Formula & System & Functional & Remark & Cl 2p3/2 core-electron binding energy (CEBE) from the adsorbate-free substrate's vacuum level on a scale anchored to one measured line [eV] \\
\hline
bare α-Al2O3(0001) & Cl atom (bonded to Si; one of 3 alike) of intact adsorbed SiCl4, coverage 0.73 per nm² & r2SCAN ΔSCF on r2SCAN+rVV10 geometries & its lab check passed, but had no case like this; at best metastable, as a reacted form is lower & 206.32 \\